Simulation summary

Calculations on a sheet of AuBr (+6% uniaxial strain in its plane, at right angles to a shortest lattice vector) with DFT (LDA) yield a strain energy E$_s$ of 4.514 meV/atom and an in-plane uniaxial stress (+ tensile, − compressive) of 0.618 N/m.
With DFT-PBEsol, we obtain for BiGe$_2$Sb$_3$Te$_8$ in #8 (+3% uniaxial strain along [010]) a strain energy E$_s$ of 3.420 meV/atom and a tension-positive uniaxial stress of 0.790 GPa.